Simulation summary

Compound & System & Method & Remark & log10 of the thermal desorption rate constant k_des in s⁻¹ at 200 °C & log10 of the thermal desorption rate constant k_des in s⁻¹ at 300 °C & log10 of the thermal desorption rate constant k_des in s⁻¹ at 400 °C \\
\hline
CH2CHOH(ads) on Rh(111) & - & detailed balance with unit sticking on r²SCAN+rVV10//rev-vdW-DF2 & the same calculation in rev-vdW-DF2 missed its lab check on binding energies; the slab's lower magnetic state isn't used & 1.0 & 3.9 & 5.9 \\
Ir(211) with adsorbed cyclo-CH2CH2CH2CH2CH2CH2CHCH & - & detailed balance with unit sticking on RPBE//rev-vdW-DF2 & the same calculation in rev-vdW-DF2 missed its lab check on binding energies & 6.4 & 8.4 & 9.8 \\
CH3C(CH3)NH(ads) on Mo(321) & - & detailed balance with unit sticking on r²SCAN+rVV10//rev-vdW-DF2 & the same calculation in rev-vdW-DF2 missed its lab check on binding energies & -9.4 & -4.7 & -1.4 \\
AlH3 adsorbed on Al-terminated γ-TiAl(110) & - & detailed balance with unit sticking on rev-vdW-DF2 & this method missed its lab check on binding energies & -4.6 & -0.9 & 1.6 \\
SiH3F adsorbed on Ni/Si-terminated NiSi(111) & - & detailed balance with unit sticking on r²SCAN+rVV10//rev-vdW-DF2 & the same calculation in rev-vdW-DF2 missed its lab check on binding energies & 11.8 & 12.2 & 12.5 \\
Ru(C2H5)Cp(CO)2 adsorbed on Ru(0001) & - & detailed balance with unit sticking on rev-vdW-DF2 & this method missed its lab check on binding energies & -10.2 & -5.1 & -1.5 \\
Hacac adsorbed on Al/Co-terminated CoAl(110) & Hacac: acetylacetone (enol) & detailed balance with unit sticking on r²SCAN+rVV10//rev-vdW-DF2 & the same calculation in rev-vdW-DF2 missed its lab check on binding energies; the slab's lower magnetic state isn't used & 0.1 & 3.5 & 5.9 \\
SiCl3I on Si-terminated C54-TiSi2(111) & - & detailed balance with unit sticking on rev-vdW-DF2 & this method missed its lab check on binding energies & 12.4 & 13.1 & 13.5 \\
WOCl4 on tetragonal WSi2(112) with Si termination & - & detailed balance with unit sticking on optB88-vdW//rev-vdW-DF2 & the same calculation in rev-vdW-DF2 missed its lab check on binding energies; some starts fell apart, so it may be short-lived & -7.5 & -3.2 & -0.2 \\
AlCl2I on Al/Rh-terminated RhAl(110) & - & detailed balance with unit sticking on r²SCAN+rVV10//rev-vdW-DF2 & the same calculation in rev-vdW-DF2 missed its lab check on binding energies; a pose with a barely broken bond is lower; some starts fell apart, so it may be short-lived & -10.7 & -6.0 & -2.7 \\
C2H2 adsorbed on Mo/Si-terminated tetragonal MoSi2(110) & - & detailed balance with unit sticking on rev-vdW-DF2 & this method missed its lab check on binding energies & -15.1 & -9.5 & -5.5 \\
CH3(ads) on RuAl(100) with Al termination & - & detailed balance with unit sticking on r²SCAN+rVV10//rev-vdW-DF2 & the same calculation in rev-vdW-DF2 missed its lab check on binding energies & -5.9 & -2.2 & 0.3 \\
Co(CO)4 on Co/Si-terminated CoSi2(110) & - & detailed balance with unit sticking on r²SCAN+rVV10//rev-vdW-DF2 & the same calculation in rev-vdW-DF2 missed its lab check on binding energies; a pose with a barely broken bond is lower; some starts fell apart, so it may be short-lived & -1.8 & 1.8 & 4.3 \\
AlH3(ads) on Al3Ti(110) with Al termination & - & detailed balance with unit sticking on rev-vdW-DF2 & this method missed its lab check on binding energies & -3.3 & 0.1 & 2.5 \\
C2H2 adsorbed on Si-terminated Mo5Si3(110) & - & detailed balance with unit sticking on r²SCAN+rVV10//rev-vdW-DF2 & the same calculation in rev-vdW-DF2 missed its lab check on binding energies & -13.3 & -7.9 & -4.2 \\
Al(C2H5)3 on Al-terminated θ-CuAl2(001) & - & detailed balance with unit sticking on optB88-vdW//rev-vdW-DF2 & the same calculation in rev-vdW-DF2 missed its lab check on binding energies & 4.8 & 7.1 & 8.6 \\